Simulation summary

r2SCAN meta-GGA run on Cl at the Ru(0001)/N-terminated wurtzite AlN(000-1) coincidence interface, A = 0.76 nm² per solute, coincidence lattice of 4:3 surface meshes, azimuthal rotation 30°, AlN strained by 0.5% and 0.5% (remark: not checked against measurements; an idealized interface, with no sites tried inside the AlN; includes a transfer of charge that parted faces wouldn't have) finished: free-surface segregation energy of a solute from a substitutional site in bulk Ru to the AlN fracture surface (negative if bound) = -5.06 eV
r2SCAN meta-GGA run on P at the coincidence interface of Ru(0001) with N-terminated WC-type TaN(0001), one solute atom per 1.01 nm², matched at 16:13 surface cells, rotated by 13.9°, TaN strained by 2.2% and 2.2% (remark: not checked against measurements; an idealized interface, with no sites tried inside the TaN; the fracture surfaces are metastable) finished: free-surface segregation energy of a solute from a substitutional site in bulk Ru to the TaN fracture surface (negative if bound) = -1.52 eV
r2SCAN meta-GGA run on gallium at the coincidence-lattice interface between Ru(0001) and the O-terminated (0001) face of α-quartz SiO2, A = 0.82 nm² per solute, coincidence lattice of 13:4 surface meshes, azimuthal rotation 13.9°, SiO2 strained by -0.9% and -0.9% (remark: not checked against measurements; an idealized interface, with no sites tried inside the SiO2; the fracture surfaces are metastable; the bare oxygen-rich face may have a lower form) finished: solute free-surface segregation energy, Ru fracture surface vs bulk Ru substitutional site (negative if favourable) = -1.46 eV
r2SCAN+rVV10 run on interfacial S in the Ru(0001)/two-layer graphene coincidence supercell, area per solute 0.82 nm², commensurate at 13:16 surface cells, twist angle of 13.9°, in-plane strains of -1% and -1% in the graphene (remark: not checked against measurements; an idealized interface, with no sites tried inside the graphene) finished: solute free-surface segregation energy, Ru fracture surface vs bulk Ru substitutional site (negative if favourable) = -4.80 eV